Computed values

[MGGAC] YUO4 (space group P4/mmm), +2.4% biaxial strain in the (001) plane, other dimensions held (remark: doubtful): near-Fermi-level density of states (DOS, window half-width ≈ 0.2 eV) = 0.157 states/eV per atom, spin polarisation near the Fermi level = 100 %
[HSE06] Ru4IrCoSi2 (ruthenium iridium cobalt silicide) (space group P-4m2, #115): near-Fermi-level density of states (DOS, window half-width ≈ 0.2 eV) = 0.279 states/eV per atom, spin polarisation near the Fermi level = 2.29 %, largest on-site spin moment = 2.130 Bohr magnetons
[TM] PtNb2S6 (space group C2/m), at 4.5 GPa: near-Fermi-level density of states (DOS, window half-width ≈ 0.2 eV) = 0.151 states/eV per atom
[r2SCAN-L] Sc2TaC2 (space group C2/c): near-Fermi-level density of states (DOS, window half-width ≈ 0.2 eV) = 0.381 states/eV per atom
[PBEsol] CoAgAu5 (space group R3m): near-Fermi-level density of states (DOS, window half-width ≈ 0.2 eV) = 0.584 states/eV per atom, spin polarisation near the Fermi level = -52.49 %, largest on-site spin moment = 1.856 Bohr magnetons
[PBEsol] Zr6CrSb2 (zirconium chromium antimonide) (space group P-62m, #189), -1% [1-100] uniaxial strain: near-Fermi-level density of states (DOS, window half-width ≈ 0.2 eV) = 0.887 states/eV per atom, total energy per atom referenced to zero strain = 0.726 meV per atom, σ_uniaxial (tensile > 0) = -1.139 GPa
[PBEsol] Cr-Fe-Pd compound CrFe2Pd (space group Fm-3m, #225) (remark: not the ground state; doubtful): near-Fermi-level density of states (DOS, window half-width ≈ 0.2 eV) = 1.985 states/eV per atom, ⟨v_F⟩ = 1.739 10⁵ m/s, spin polarisation near the Fermi level = -30.31 %, elastic stiffness coefficient c11 = 21.47 GPa, elastic stiffness coefficient c12 = 190.3 GPa, elastic stiffness coefficient c44 = 59.62 GPa
[SCAN] Rh-Pd-Zn compound RhPd4Zn5 (space group P4/mmm, #123): near-Fermi-level density of states (DOS, window half-width ≈ 0.2 eV) = 0.260 states/eV per atom
[PBEsol] PtPdSi (space group Amm2), +3% uniaxial strain along [100], other dimensions held: near-Fermi-level density of states (DOS, window half-width ≈ 0.2 eV) = 0.226 states/eV per atom, total energy per atom referenced to zero strain = 8.421 meV per atom, σ_uniaxial (tensile > 0) = 6.358 GPa
[r²SCAN] Hf-Ti-Cu compound HfTiCu (space group P4/nmm, #129), +1.5% (110) biaxial strain: near-Fermi-level density of states (DOS, window half-width ≈ 0.2 eV) = 0.494 states/eV per atom, total energy per atom referenced to zero strain = 4.264 meV per atom, average in-plane normal stress (+ tensile, − compressive) = 2.802 GPa
[r²SCAN] S2Se4Ta2V (space group P3m1, #156): near-Fermi-level density of states (DOS, window half-width ≈ 0.2 eV) = 0.332 states/eV per atom, spin polarisation near the Fermi level = -0.73 %, largest on-site spin moment = 1.217 Bohr magnetons
[AM05] rock salt mercuric oxide (space group Fm-3m, #225), at 12 gigapascals: near-Fermi-level density of states (DOS, window half-width ≈ 0.2 eV) = 0.358 states/eV per atom, ⟨v_F⟩ = 3.512 10⁵ m/s
[r2SCAN+rVV10] WMoRu5Ag (space group Amm2), +2.4% biaxial strain in the (001) plane (remark: doubtful: the average over energy may be far from the value at the Fermi level itself, and can even change the other way): near-Fermi-level density of states (DOS, window half-width ≈ 0.2 eV) = 0.759 states/eV per atom
[PBEsol] BaPdRuGe2 (barium palladium ruthenium germanide) (space group I-4m2, #119): near-Fermi-level density of states (DOS, window half-width ≈ 0.2 eV) = 0.337 states/eV per atom
[PBEsol] ZrTi5Sn2O (zirconium titanium tin oxide) (space group Cm, #8): near-Fermi-level density of states (DOS, window half-width ≈ 0.2 eV) = 0.960 states/eV per atom
[r²SCAN] Y-Ni-Pt compound Y4Ni3Pt (space group P4/mmm, #123), with the lattice vectors of Y4Rh3Pt: near-Fermi-level density of states (DOS, window half-width ≈ 0.2 eV) = 0.633 states/eV per atom